Simulation summary

r2SCAN+U predicts that F7 Pu1 Rb2 [C2/c] has a net magnetic moment μ of 0.3 Bohr magnetons per atom.
DFT (r2SCAN) gives Cr5 W1 [Cmmm] a net magnetic moment μ of 0.0 Bohr magnetons per atom.
DFT (r2SCAN) predicts that La2MgFeC [P4/mmm] has a net magnetic moment μ of 0.0 Bohr magnetons per atom.
DFT (r2SCAN) gives Co5 Ni6 Rh1 [Cmmm] a net magnetic moment μ of 1.2 Bohr magnetons per atom.
r2SCAN+U+rVV10 gives Tl2MnBr4Cl [P4/mmm] a net magnetic moment μ of 0.5 Bohr magnetons per atom.
DFT (r2SCAN) gives C1 Mn1 Sc1 [C2/m] a net magnetic moment μ of 0.0 Bohr magnetons per atom.
r2SCAN+U+rVV10 predicts that RbCrCl3 [C2/c] has a net magnetic moment μ of 0.0 Bohr magnetons per atom.
DFT (r2SCAN) predicts that Al3 Fe1 Yb2 [R-3m] has a net magnetic moment μ of 0.4 Bohr magnetons per atom.